Computed values

crystal & space group & case & functional & remark & result \\
\hline
TaWN2 & P3m1 & (11-20) surface, 7.5 Å film & HSE06 & doubtful: the cells may differ in a second way, such as a distortion that only some of them made, so their differences needn't come from the stated change & calculated direct band gap 0.170 eV \\
HfTi2Sb & Cmcm & - & HSE06 & doubtful: it includes the strain energy of another functional's geometry & enthalpy of formation -0.48 eV per atom \\
ZrVGe(0 0 1) & I4/mmm, No. 139 & 14.4-Å-thick slab & HSE06 & - & calculated E_gap 0.00 eV \\
La4AsTe7 & P-4m2, No. 115 & neutral native arsenic interstitial, supercell size: 24 atoms & r2SCAN+SOC & doubtful: the cell's symmetry or starting geometry may have kept it from a lower structure & density of states within about 0.4 eV of the Fermi energy 0.316 states/eV per atom \\
ZnV2O4 & R3m, No. 160 & - & GAM & - & calculated width of the largest electronic gap close to EF 0.371 eV; calculated highest occupied to lowest unoccupied eigenvalue gap 0.000 eV \\
Mg4Pd5Cu(1 0 1) & P4/mmm, No. 123 & 12.3-Å-thick slab & r2SCAN & - & nearest-neighbor distance averaged over all atoms 2.638 Å; separation of the film's two opposite outermost atomic planes 11.67 Å; smallest interatomic separation 2.554 Å \\
ZrSSe & P3m1 & N substituting for Se (site 5 of 5), 1 in 15 & LDA & doubtful: it includes the strain energy of another functional's geometry & substitution energy E_sub 0.31 eV \\
ordered Cd0.6Hg0.4Te & Cm, No. 8 & neutral cadmium vacancy defect (site 2 of 3), 30-atom simulation cell, with respect to the elemental phases & r2SCAN & doubtful & E_f 2.54 eV \\